Simulation summary

rVV10 gives a 2D slab of monoclinic BiAs3S6 (P2_1/m) (layer count 1) a conduction band minimum below the vacuum level of 4.69 eV.
SCAN+rVV10 predicts that the (100) surface of Cs2GeCl4Br2 (I4/mmm) (11.1 Å film) has a conduction band minimum below the vacuum level of 4.70 eV.
N12-SX predicts that a neutral vacancy on the tellurium sublattice (site 2 of 2) in a sheet of Mo2SSeTe2 (simulation box of 36 atoms) (remark: doubtful) has a conduction band minimum below the vacuum level of 3.95 eV.
HSE06 hybrid DFT predicts that tetragonal NaAlSe2(100) surface (I4/mcm) (thickness t = 7.5 Å) has a conduction band minimum below the vacuum level of 3.29 eV.
mTASK predicts that trigonal SiSn(10-10) surface (P-3m1) (d_slab = 14.7 Å, hydrogen termination) has a conduction band minimum below the vacuum level of 3.19 eV.
WC predicts that tetragonal Ga2PBi(110) surface (I-42d) (thickness t = 8.3 Å) has a conduction band minimum below the vacuum level of 3.86 eV.
r²SCAN+D3(BJ) gives a 2D slab of rhombohedral Bi2S2Te (R3m) (layer count 1) (remark: doubtful) a conduction band minimum below the vacuum level of 5.16 eV.
HSE06 hybrid DFT gives fergusonite LaNbO4(110) surface (thickness t = 14.6 Å) a conduction band minimum below the vacuum level of 0.86 eV.
GAM gives trigonal K2PdNiH6(11-20) surface (P-3m1) (thickness t = 5.6 Å) a conduction band minimum below the vacuum level of 1.79 eV.
DFT (PBEsol) gives a 2D slab of LiInI4O12 a conduction band minimum below the vacuum level of 3.77 eV.
HISS predicts that a 2D slab of monoclinic Ca2CdI6 (C2/m) (3L) has a conduction band minimum below the vacuum level of 3.56 eV.
rev-vdW-DF2 gives a sheet of TaSe2H (R3m) (2 layers) a conduction band minimum below the vacuum level of 3.99 eV.
TASK gives bromine at the fluorine position (site 1 of 3) in a sheet of In3SeF7 (1 in every 21 substituted) (remark: doubtful) a conduction band minimum below the vacuum level of 3.13 eV.
r2SCAN meta-GGA predicts that rhombohedral InGa3AsSb3(11-20) surface (R3m) (thickness t = 6.5 Å) has a conduction band minimum below the vacuum level of 4.53 eV.
HSE06 hybrid DFT predicts that orthorhombic Rb2AgNbSe4(100) surface (Fddd) (thickness t = 6.0 Å) has a conduction band minimum below the vacuum level of 3.27 eV.
HSE12 predicts that monoclinic Ag2SO3(001) surface (P2_1/c) (thickness t = 14.1 Å) has a conduction band minimum below the vacuum level of 2.81 eV.